Computed values

Calculations on monoclinic CoGe (C2/m) with PBEsol + Boltzmann transport (remark: the same calculation in r2SCAN missed its lab check) yield a xx component of the phonon-limited resistivity tensor at T = 373 K, a direction of 63.4 micro-ohm cm, a phonon-limited resistivity at 373 K, yy component, along b of 8.51 micro-ohm cm, an intrinsic (phonon) electrical resistivity ρ_zz at 373 K of 52.8 micro-ohm cm, a ρ_xz at 373 K (phonon-limited) of 0.967 micro-ohm cm and a direction-averaged phonon-limited resistivity at 373 K of 19.7 micro-ohm cm.